Zr4CuAg [P4/mmm, tetragonal] by r2SCAN meta-GGA => bulk modulus 110 GPa
ZrCo2Al5 [I4/mmm] by r2SCAN meta-GGA (remark: metallic, and in good metals electrons carry most of the heat) => bulk over shear modulus 1.33, longitudinal sound speed 7.29 km/s, transverse sound speed 4.47 km/s, mean sound speed 4.93 km/s, Debye temperature 605 K, minimum lattice thermal conductivity 1.5 W/(m K)
NaCmSe2 [R-3m] by r²SCAN+rVV10 shifted to the HSE06 gap => refractive index at long wavelengths 2.46, electronic permittivity 6.04, refractive index at 589 nm 2.66, birefringence at long wavelengths 0.180, birefringence at 589 nm 0.274, onset of direct absorption at 1 per μm 2.68 eV
CaLaPd2P2 [P-3m1, trigonal] by r2SCAN meta-GGA => plasma frequency 3.82 eV, rms Fermi velocity 7.24 ×10⁵ m/s, resistivity times mean free path 24.9 ×10⁻¹⁶ Ω m², lowest plasma frequency 0.72 eV, highest plasma frequency 4.65 eV, resistivity times mean free path along best axis 16.8 ×10⁻¹⁶ Ω m²
K2Tl3InBr6 [C2/m, monoclinic] by r²SCAN+rVV10 => electron mass (along b) 0.30 m_e, electron mass (along c) 0.31 m_e, electron mass (normal to the bc plane) 1.4 m_e
Zr8Bi2S [C2/m, monoclinic] by r2SCAN meta-GGA => volume 22.9 Å³ per atom
Ca3CeMn4O12 [Pm, monoclinic] by r²SCAN+U => calculated band gap 0.00 eV
Li3AlSiO5 [Pna21, orthorhombic] by r²SCAN shifted to the HSE06 gap => onset of direct absorption at 1 per μm 7.28 eV, calculated onset above band gap 0.49 eV, onset of direct absorption at 10 per μm 8.29 eV, direct absorption at 589 nm 0.00 per μm, efficiency of an ideal solar cell 0.5 μm thick by direct absorption 0.0 %
CsCl2 [I4/mmm, tetragonal] by r²SCAN+rVV10 => field gradient Vzz (Cs) 3.71 ×10²¹ V/m², field gradient's asymmetry (Cs) 0.00, quadrupole coupling size (Cs) 0.308 MHz, highest NQR line (Cs) 0.066 MHz
NaHP2O6 [C2/c, monoclinic] by r2SCAN meta-GGA => calculated band gap 6.23 eV
Zr3As [P42/n, tetragonal] by r2SCAN meta-GGA => elastic constant (C11) 209 GPa, elastic constant (C12) 83.6 GPa, elastic constant (C13) 78.9 GPa, elastic constant (C33) 213 GPa, elastic constant (C44) 59.6 GPa, elastic constant (C66) 65.6 GPa
Rb2NaCeF6 [I4/m, tetragonal] by r²SCAN+U => electron density of states mass 48 m_e, effective density of conduction states at 300 K 8.4e+21 per cm³, distance to the next conduction band of its spin 0.00 eV, distance to the conduction bottom of the other spin 0.21 eV, hole density of states mass 34 m_e, effective density of valence states at 300 K 5.1e+21 per cm³
MoPt6Zn [P4/mmm, tetragonal] by r2SCAN meta-GGA => electrons per atom (filled shells, Mo 4d) 5.1, band centre from the Fermi level (filled shells, Mo 4d) -3.68 eV, electrons per atom (filled shells, Pt 5d) 9.0, band centre from the Fermi level (filled shells, Pt 5d) -3.80 eV, electrons per atom (filled shells, Zn 3d) 10, band centre from the Fermi level (filled shells, Zn 3d) -7.39 eV
Cr3(PO4)2 [P-1, triclinic] by r²SCAN+U => nearest neighbours (P–O) 1.51 Å, nearest neighbours (Cr–O) 1.99 Å
CsTmS2 [P63/mmc, hexagonal] by r²SCAN+rVV10 => volume 27.6 Å³ per atom
Ca2NiZn2 [Ibam] by r2SCAN meta-GGA => resistivity times mean free path along worst axis 49.9 ×10⁻¹⁶ Ω m²
CsNaUCl6 [P-31c, trigonal] by r²SCAN+U => quadrupole coupling size (Na) 0.185 MHz, highest NQR line (Na) 0.093 MHz, field gradient Vzz (Cl) 3.82 ×10²¹ V/m², field gradient's asymmetry (Cl) 0.38, quadrupole coupling size (Cl) 7.55 MHz, highest NQR line (Cl) 3.87 MHz
SrLa2Sn9 [P4/mmm, tetragonal] by r2SCAN meta-GGA => states at the Fermi level 0.55 per eV per atom
CsPtH2F8 [P-1] by HSE06 hybrid DFT => calculated band gap 1.78 eV
Ni4PdSe8 [C2/m] by r2SCAN meta-GGA => reflectance (450 nm) 52 %, reflectance (550 nm) 57 %, reflectance (633 nm) 61 %, reflectance (650 nm) 62 %
Hf2Ir6B [Fm-3m, cubic] by r2SCAN meta-GGA => colour CIELAB (L*) 75, colour CIELAB (a*) -1, colour CIELAB (b*) -1, colour CIELAB (C*) 1
SrCuHg2F8 [P-1, triclinic] by r2SCAN meta-GGA => effective density of valence states at 300 K 9.4e+20 per cm³, distance to the next valence band of its spin 0.27 eV, distance to the valence top of the other spin 0.12 eV
Sr2MgAg3Ge4 [P-4m2] by r2SCAN meta-GGA => plasma frequency 4.35 eV, rms Fermi velocity 6.61 ×10⁵ m/s, resistivity times mean free path 17.9 ×10⁻¹⁶ Ω m², lowest plasma frequency 3.11 eV, highest plasma frequency 4.86 eV, resistivity times mean free path along best axis 14.4 ×10⁻¹⁶ Ω m²
Cu3Ag [P21/m, monoclinic] by r2SCAN meta-GGA => shear modulus 28.5 GPa, Young's modulus 80.1 GPa, Poisson ratio 0.40, density 9.56 g/cm³, hydrostatic bulk modulus 138 GPa, universal anisotropy index 18